| Crystal | Symmetry | Method | Result |
|---|---|---|---|
| TaHfInC | P-6m2 | GGA-PBEsol | elastic stiffness c33 278.9 GPa; elastic stiffness c44 109.4 GPa; Hill-averaged Poisson ratio 0.243; longitudinal sound velocity v<sub>l</sub> (polycrystalline) 4.946 km/s; transverse sound velocity v<sub>t</sub> of the polycrystalline aggregate 2.882 km/s; Θ<sub>D</sub> (elastic) 377.2 K |
| tetragonal BiZnTi | No. 139 | GGA-PBEsol | elastic stiffness c33 130.3 GPa; elastic stiffness c44 43.26 GPa; Hill-averaged Poisson ratio 0.258; longitudinal sound velocity v<sub>l</sub> (polycrystalline) 3.843 km/s; transverse sound velocity v<sub>t</sub> of the polycrystalline aggregate 2.193 km/s; Θ<sub>D</sub> (elastic) 268.2 K |
| tetragonal AgNiTe | No. 129 | GGA-PBEsol | elastic stiffness c33 163.9 GPa; elastic stiffness c44 10.65 GPa; Drude plasma energy ħω_p averaged over directions 4.365 eV; in-plane Drude plasma frequency 4.504 eV; Drude ħω_p (c-axis component) 4.073 eV; ⟨ρλ⟩ (orientational average) 13.34 10⁻¹⁶ Ω m² |
| trigonal Al<sub>2</sub>Cr<sub>7</sub> | No. 164 | GGA-PBEsol | elastic stiffness c33 413.4 GPa; elastic stiffness c44 94.55 GPa; Hill-averaged Poisson ratio 0.303; longitudinal sound velocity v<sub>l</sub> (polycrystalline) 7.444 km/s; transverse sound velocity v<sub>t</sub> of the polycrystalline aggregate 3.955 km/s; Θ<sub>D</sub> (elastic) 578.3 K |
| hexagonal HfZr<sub>2</sub>N | No. 194 | GGA-PBEsol | elastic stiffness c33 260.0 GPa; elastic stiffness c44 50.62 GPa; Hill-averaged Poisson ratio 0.323; longitudinal sound velocity v<sub>l</sub> (polycrystalline) 4.910 km/s; transverse sound velocity v<sub>t</sub> of the polycrystalline aggregate 2.509 km/s; Θ<sub>D</sub> (elastic) 323.2 K |
| hexagonal AlTi<sub>4</sub>SiN<sub>2</sub> | No. 187 | GGA-PBEsol | elastic stiffness c33 327.3 GPa; elastic stiffness c44 147.2 GPa; Hill-averaged Poisson ratio 0.223; longitudinal sound velocity v<sub>l</sub> (polycrystalline) 8.620 km/s; transverse sound velocity v<sub>t</sub> of the polycrystalline aggregate 5.147 km/s; Θ<sub>D</sub> (elastic) 731.9 K |
| tetragonal LiCsO | No. 129 | GGA-PBEsol | elastic stiffness c33 9.42 GPa; elastic stiffness c44 4.21 GPa; Hill-averaged Poisson ratio 0.192 |
| tetragonal GaGd<sub>3</sub>O | No. 115 | r²SCAN | elastic stiffness c33 158.4 GPa; elastic stiffness c44 39.71 GPa; maximum phonon frequency at Γ (simulation cell) 410.2 cm-1; maximum spin magnetic moment on a single atom 7.091 μ_B; Hill-averaged Poisson ratio 0.269; longitudinal sound velocity v<sub>l</sub> (polycrystalline) 4.135 km/s |